First-principles data

molybdic anhydride-II, orbitals: Mo O; r2SCAN+rVV10; calculated excess of a free layer's least direct gap over its band gap: 0.90 eV; depth of a free layer's highest filled level below the vacuum's: 8.86 eV; step in the vacuum level across a free layer: 0.00 eV; calculated excess of a free layer's band gap over the crystal's: -0.11 eV; net moment of a free layer: 0 μB per nm²